Crystal, Space group, Method, Critical temperature within the anisotropic Migdal–Eliashberg formalism [K]
Pb2La4I3 (lead lanthanum iodide), P-3m1, anisotropic Eliashberg theory in PBEsol, 0.0
Zr5N6 (zirconium nitride), C2/m, anisotropic Eliashberg theory in PBEsol, 7.9